Calculated properties

Formula, Case, Functional, Remark, Hf 4f7/2 CLS relative to the substrate component [eV], Initial-state contribution to the substrate-referenced hafnium 4f7/2 binding-energy shift [eV], Final-state contribution to the Hf 4f7/2 core-level shift relative to the substrate peak [eV]
clean monoclinic HfO2(001) surface, "surface Hf atom (bonded to 5 O and H; 0.9 Å below the adsorbate-free surface's top heavy atom) beside intact adsorbed GeH4, surface concentration Γ = 0.95 nm⁻²", r²SCAN ΔSCF on r²SCAN+rVV10 geometries, "its lab check passed, but had no case like this; the surface is metastable, as it has a lower form; at best metastable, as a reacted form is lower; less sure for a transition metal in a compound", 0.01, -0.11, 0.12